With DD-PBE0 on HSE06 geometries, we obtain for substitutional Cl on the O site next to an Al monovacancy (Cl_O–V_Al) in alpha-aluminium oxide [R-3c] (charge -1, spin 1/2, about C1 symmetry, nucleus: Al with 6 O at 1.76 to 2.08 Å, 1.95 Å from the atom with the most spin) a ²⁷Al CQ of -5.71 MHz and a net unpaired spin inside the atomic Voronoi polyhedron of -0.006 electrons.
With PBEsol on HSE06 geometries, we obtain for C on N's site in wurtzite AlN [P63mc] (charge +1, spin 1, about C1 symmetry, nucleus: Al with 3 N at 1.85 Å and 1 C at 2.15 Å, 2.15 Å from the atom with the most spin) a ²⁷Al CQ of 15.9 MHz and a net unpaired spin inside the atomic Voronoi polyhedron of 0.068 electrons.
Calculations on Al on Ga's site next to N on O's site in InGaZnO4 [P2/m] (Ga and Zn ordered in rows, charge +2, spin 1/2, on the O site with 2 Ga and 2 Zn at a mean 1.99 Å, about Cs symmetry, nucleus: Al with 4 O at 1.76 to 2.04 Å and 1 N at 1.85 Å, part of the defect, 1.85 Å from the atom with the most spin) with PBEsol on HSE06 geometries (remark: the sign means little, as η is near 1) yield a ²⁷Al CQ of 6.28 MHz.